DFT results

| compound | symmetry | system | theory | result |
|---|---|---|---|---|
| LiSr2Pt2 | Immm, orthorhombic | - | PBEsol | volume 23 Å³/atom |
| KNbCl6 (potassium hexachloroniobate(V)) | F-43m, cubic | temperature: 600, doping: 21 | a relaxation time of 10 fs in r²SCAN with spin-orbit coupling | peak power factor with electrons at 600 K for 10 fs 34.8 μW/(cm K²); peak power factor with holes at 600 K for 10 fs 44.1 μW/(cm K²) |